First-principles data

We ran hybrid DFT (HSE06) on α-WC and found that its formation enthalpy is -0.20 eV atom⁻¹. When it is measured, the formation enthalpy is -38.07 kJ/mol (298 K). We ran PET-MAD-S 1.6 (machine-learned potential) on hexagonal KAt (P6$_{3}$/mmc) and found that its formation enthalpy is -1.49 eV atom⁻¹. When rhombohedral AsSe$_{2}$ (R-3m) is calculated with optB86b-vdW, the formation enthalpy is -0.01 eV atom⁻¹. We ran DFT (r2SCAN) on orthorhombic Sc$_{2}$Zn$_{5}$In (Amm2) and found that its formation enthalpy is -0.32 eV atom⁻¹. When hexagonal Y$_{3}$Ni$_{2}$Cu$_{3}$ (P-62m) is calculated with DFT (r2SCAN), the formation enthalpy is -0.26 eV atom⁻¹. We ran OFR2 on Hf3C2 (P-3m1) and found that its formation enthalpy is -0.93 eV atom⁻¹. When MnCoF6 (R-3) is calculated with DFT (r2SCAN), the formation enthalpy is -2.55 eV atom⁻¹. We ran DFT (r2SCAN) on trigonal Co$_{7}$Au$_{2}$ (P-31m) and found that its formation enthalpy is 0.19 eV atom⁻¹. When cubic Ta$_{6}$NiPt (Pm-3) is calculated with PET-OMat-S (machine-learned potential), the formation enthalpy is -0.25 eV atom⁻¹. When tetragonal CaCuAsF (P4/nmm) is calculated with DFT (PBEsol), the formation enthalpy is -1.76 eV atom⁻¹. We ran DFT (LDA) on ZnIrF6 (R-3) and found that its formation enthalpy is -2.16 eV atom⁻¹. We ran DFT (PBEsol) on tetragonal Y$_{2}$Li$_{2}$In (P4/mbm) and found that its formation enthalpy is -0.14 eV atom⁻¹. We ran DFT (PBEsol) on Ti3MoSi2 (Fmm2) and found that its formation enthalpy is -0.69 eV atom⁻¹. When tetragonal CaTiNb$_{2}$O$_{8}$ (I-4m2) is calculated with DFT (PBEsol), the formation enthalpy is -2.74 eV atom⁻¹. We ran optB88-vdW on Bi2YS4Cl (C2/m) (remark: doubtful: it includes the strain energy of another functional's geometry) and found that its formation enthalpy is -1.21 eV atom⁻¹. When trigonal TlNiGaF$_{6}$ (P312) is calculated with TPSS (remark: doubtful: it includes the strain energy of another functional's geometry), the formation enthalpy is -2.18 eV atom⁻¹. We ran MACE-MPA-0 (machine-learned potential) on Ta2FeIr2CoAl2 (P-4m2) (remark: doubtful: it relaxed to a cell whose proportions differ from the given one's by over 8%) and found that its formation enthalpy is -0.60 eV atom⁻¹. When Ag2O (Pnma) is calculated with MACE-MPA-0 (machine-learned potential), the formation enthalpy is -0.05 eV atom⁻¹. In experiments on Ag2O (Pn-3m), the formation enthalpy is -31.05 kJ/mol (298.15 K). When tetragonal LaKF$_{4}$ (P4/mmm) is calculated with DFT (PBEsol), the formation enthalpy is -3.75 eV atom⁻¹. When Rh2SiAs (Pmc21) is calculated with DFT (PBEsol), the formation enthalpy is -0.72 eV atom⁻¹. We ran rev-vdW-DF2 on trigonal YCuP$_{2}$Se$_{6}$ (P-31c) and found that its formation enthalpy is -0.51 eV atom⁻¹. When MgPd4Zn2Ga (Amm2) is calculated with PET-OMat-S (machine-learned potential), the formation enthalpy is -0.63 eV atom⁻¹. When tetragonal Ag$_{4}$Cl$_{2}$IBr (I-4) is calculated with hybrid DFT (HSE06), the formation enthalpy is -0.56 eV atom⁻¹. We ran MACE-MPA-0 (machine-learned potential) on trigonal Sn$_{4}$Se$_{5}$Te$_{3}$ (P3m1) (remark: doubtful: it includes the strain energy of another functional's geometry) and found that its formation enthalpy is -0.10 eV atom⁻¹.